Within HISS, Ti3Sn (Cmcm) (at 12 GPa) is found to have a calculated E_g of 0.00 eV.